Simulation summary

formula, symmetry, theory, result
tetragonal Ba2CdF2Se2, "P-4m2, No. 115", TASK, electron effective mass 0.40 electron masses
tetragonal ordered Ge0.2Si0.8, "I41/amd, No. 141", GFN1-xTB (tight binding), volume 22.4 Å³ per atom